We ran transition-state theory on r2SCAN+rVV10 on the reaction [C6H6N]* + Cu(hfac)2 → hfac* + [C6H6N]Cu(hfac) (Cu(hfac)2 = bis(hexafluoroacetylacetonato)copper) at a full inhibitor layer of aniline (bound by aniline → C6H6N* + ½ H2; 5.4 per nm²), less one molecule per cell, on clean Cu(111) surface (surface cell area 1.48 nm², p = 10 Pa) (remark: not checked against measurements; a product has no bond to the surface, and might desorb; a surface atom is drawn up, over an unknown barrier; crowded by its periodic images; no saddle was found; the products lie above the transition state; with estimated vibrations) and found that its log10 of the net rate per site in s⁻¹ at 150 °C, ignoring competing reactions is -28.6, its log10 of the net rate per site in s⁻¹ at 250 °C, ignoring competing reactions is -22.4 and its log10 of the net rate per site in s⁻¹ at 350 °C, ignoring competing reactions is -18.2.

We ran transition-state theory on ωB97M-V//r2SCAN+rVV10 on the reaction O-H* + HfCl4 → O-HfCl3* + HCl at a full inhibitor layer of butanethiol (bound by BuSH + OH* → C4H9S* + H2O; 3.8 per nm²) on m-HfO2(-111) with surface hydroxyls present as bridging OH (2.3 nm⁻²) and terminal OH (2.3 nm⁻²) (surface cell area 1.31 nm², p = 10 Pa) (remark: not checked against measurements; from a constrained structure, not a true saddle; other bonds change too; the true top may be higher; with estimated vibrations) and found that its log10 of the net rate per site in s⁻¹ at 150 °C, ignoring competing reactions is -7.3, its log10 of the net rate per site in s⁻¹ at 250 °C, ignoring competing reactions is -6.1 and its log10 of the net rate per site in s⁻¹ at 350 °C, ignoring competing reactions is -5.3.

We ran transition-state theory on optB88-vdW//r2SCAN+rVV10 on the reaction MoOCl3* + H2 → MoHCl3(OH)* on TiN(111), with a full layer of O in the places of the next N, and H on one O in three, carrying the product of O-H* + MoOCl4 → O-MoOCl3* + HCl (0.93 nm² cell, gas at 10 Pa) (remark: not checked against measurements; other bonds change too; the precursor's own reaction is doubtful; the product can fall back, so it assumes a further step that takes 1 s; with estimated vibrations) and found that its log10 of the net rate per site in s⁻¹ at 150 °C, ignoring competing reactions is -15.6, its log10 of the net rate per site in s⁻¹ at 250 °C, ignoring competing reactions is -14.7, its log10 of the net rate per site in s⁻¹ at 350 °C, ignoring competing reactions is -14.2 and its log10 of the net rate per site in s⁻¹ at 450 °C, ignoring competing reactions is -13.8.

When the reaction O-H* + Ir(MeCp)(chd) → O-Ir(chd)* + MeCpH (Ir(MeCp)(chd) = (1,3-cyclohexadiene)(methylcyclopentadienyl)iridium) at a full inhibitor layer of (dimethylamino)trimethylsilane (bound by SiMe3(NMe2) + H* → SiC3H9* + C2H7N; 2.8 per nm²), less one molecule per cell, on a-SiO2 with a surface OH coverage of 4.1 per nm² (surface cell area 1.45 nm², p = 10 Pa) is calculated with transition-state theory on optB88-vdW//r2SCAN+rVV10 (remark: not checked against measurements; one patch of a glass that a learned potential made; the slab has a lower form; with estimated vibrations), the log10 of the net rate per site in s⁻¹ at 150 °C, ignoring competing reactions is -11.2, the log10 of the net rate per site in s⁻¹ at 250 °C, ignoring competing reactions is -9.2 and the log10 of the net rate per site in s⁻¹ at 350 °C, ignoring competing reactions is -7.9.

When the reaction [C4H9S]* + Ta(NtBu)(NMe2)3 → NMe2* + [C4H9S]Ta(NtBu)(NMe2)2 (Ta(NtBu)(NMe2)3 = (tert-butylimido)tris(dimethylamido)tantalum) at a full inhibitor layer of butanethiol (bound by BuSH → C4H9S* + ½ H2; 6.1 per nm²), less one molecule per cell, on bare W(110) (1.48 nm² cell, gas at 10 Pa) is calculated with transition-state theory on r2SCAN+rVV10 (remark: not checked against measurements; from a constrained structure, not a true saddle; the final products' energy is unknown; the reference layer relaxed to a lower form; with estimated vibrations), the log10 of the net rate per site in s⁻¹ at 150 °C, ignoring competing reactions is -66.8, the log10 of the net rate per site in s⁻¹ at 250 °C, ignoring competing reactions is -55.3 and the log10 of the net rate per site in s⁻¹ at 350 °C, ignoring competing reactions is -47.5.

We ran transition-state theory on rev-vdW-DF2//r2SCAN+rVV10 on the reaction CoCp2 → C10H9Co* + H* (by C-H scission; CoCp2 = bis(cyclopentadienyl)cobalt) at a full inhibitor layer of aniline (bound by aniline → C6H6N* + ½ H2; 1.9 per nm²), less one molecule per cell, on clean Ru(0001) surface (surface cell area 1.57 nm², p = 10 Pa) (remark: not checked against measurements; assumes that the H is carried off; with estimated vibrations) and found that its log10 of the net rate per site in s⁻¹ at 150 °C, ignoring competing reactions is 4.3, its log10 of the net rate per site in s⁻¹ at 250 °C, ignoring competing reactions is 4.2 and its log10 of the net rate per site in s⁻¹ at 350 °C, ignoring competing reactions is 4.2.